Si [Fd-3m], Au on Si's site at the 90° Shockley partial, Burgers vector 1/6⟨112⟩, line along ⟨110⟩, glide plane (111), core structure: glide set, with the double-period reconstruction, one defect per 15.4 Å of line / dielectric-dependent r²SCAN hybrid on r²SCAN geometries (remark: the same calculation in r2SCAN missed its lab check; may be wrong, to judge by measurements) / binding energy to the dislocation (positive = attractive) for a mid-gap Fermi level, charge state -1 at the core and 0 in the bulk: 1.39 eV
molybdenum [Im3̄m], F interstitial at a ⟨100⟩ edge dislocation, dislocation with b = ⟨100⟩ lying along ⟨011⟩ in the (011) slip plane, defect–image distance 8.9 Å along the line / r²SCAN on PBEsol geometries (remark: this method missed its lab check in other metals) / segregation energy to the dislocation, sign chosen so that positive means attraction: 4.13 eV
carborundum [P6₃mc], Al_Si at the C-core 30° Shockley partial in the basal plane, 4H polytype, Burgers vector 1/3⟨1-100⟩, line along ⟨11-20⟩, glide plane (0001), core structure: glide set, with its core atoms paired along the line, one defect per 12.3 Å of line / dielectric-dependent r²SCAN hybrid on r²SCAN geometries (remark: the same calculation in r2SCAN missed its lab check in Si) / binding energy to the dislocation in charge state -1 (positive = attractive): 0.39 eV
GaAs [F-43m], S on As's site at the As core of the Lomer edge dislocation, Burgers vector 1/2⟨110⟩, line along ⟨110⟩, glide plane (001), core structure: 5/7 ring, one defect per 16.0 Å of line / dielectric-dependent r²SCAN hybrid on r²SCAN geometries (remark: the same calculation in r2SCAN missed its lab check in Si; includes the potential of a charged line, which depends on the cell; the crystal between the cell's cores is strongly sheared) / binding energy to the dislocation in charge state +1 (positive = attractive): 0.38 eV
gallium mononitride [P6₃mc], N-site S at an a+c mixed threading dislocation (TMD), b = 1/3⟨11-23⟩, line direction [0001], slip plane (11̄00), lowest-energy core found, one defect every 10.4 Å along the line / r2SCAN (remark: this method missed its lab check in Si; may not be converged with the cell's size) / binding energy to the dislocation in charge state +1 (positive = attractive): 1.92 eV